Calculated properties

Calculations on MnAg3TlSe4 (P-43m) with r2SCAN+rVV10 yield an energy of formation of -0.24 eV per atom.
Calculations on Ga2Au4Mg2Sr3 (P-3m1) with r²SCAN yield an energy of formation of -0.64 eV per atom.
With r2SCAN+rVV10, we obtain for GdKSiS4 (P2_1) an energy of formation of -1.64 eV per atom.
With r²SCAN, we obtain for ZnAu2Sr2 (Immm) an energy of formation of -0.64 eV per atom.
With r2SCAN+rVV10, we obtain for YAsO3 (R-3) an energy of formation of -2.56 eV per atom.
Calculations on Nb5ScC5 (C2/m) with r²SCAN yield an energy of formation of -0.70 eV per atom.
With r2SCAN+rVV10, we obtain for lithium formate monohydrate (CH3LiO3) an energy of formation of -1.30 eV per atom.
Calculations on Ga2Zr2Mg (P4/mbm) with r²SCAN yield an energy of formation of -0.57 eV per atom.
Calculations on AlRuVTa (F-43m) with r²SCAN yield an energy of formation of -0.56 eV per atom.
With r2SCAN+rVV10, we obtain for Ba8PdBi5 (I-4) an energy of formation of -1.06 eV per atom.
Calculations on CsCl-type RhZr with r²SCAN yield an energy of formation of -0.79 eV per atom.
With r2SCAN+rVV10, we obtain for ScHf2Te4 (C2/m) an energy of formation of -1.07 eV per atom.
With r²SCAN, we obtain for ZrIrIn (P-62m) an energy of formation of -0.73 eV per atom.
With r²SCAN, we obtain for Ca3Pt2Au (Cmmm) an energy of formation of -0.91 eV per atom.
Calculations on V2Pd9Zn (P4/mmm) with r²SCAN yield an energy of formation of -0.32 eV per atom.
Calculations on OsScFe2O8 (Cmmm) with r2SCAN+U yield an energy of formation of -1.91 eV per atom.